First-principles data

hydroxylated m-HfO2(-111) with 2.3 terminal and 2.3 bridging OH groups per nm², band of the O-H stretch of OH bonded to Hf (one mode per cell) at the reacting site before the step O-H* + Ru(EtCp)(dmpd) → O-Ru(EtCp)* + Hdmpd (dmpd = 2,4-dimethylpentadienyl), 1.3 nm² cell
functional: rev-vdW-DF2
remark: such values missed their lab check in r2SCAN+rVV10
harmonic vibrational wavenumber ν̃: 3684 cm⁻¹

Bi3SbTe6 (R-3m), Si on Te's site, an ordered alloy, on the 6c site with 3 Bi neighbours at a mean 3.07 Å
functional: r2SCAN+rVV10 with HSE06 band edges
remark: spin-orbit coupling matters here, and is left out; this method missed its lab check
trap level Et − Ev (0/2−): 0.28 eV
trap depth Ec − Et (0/2−): 0.42 eV